| formula | symmetry | method | result |
|---|---|---|---|
| Cd8SbAsP2I4 | P-4 | HISS | HISS-predicted energy gap 1.99 eV |
| ZnAl3GeN5 | P1 | HISS | HISS-predicted energy gap 5.39 eV; computed E_g^dir − E_g (HISS) 0.00 eV |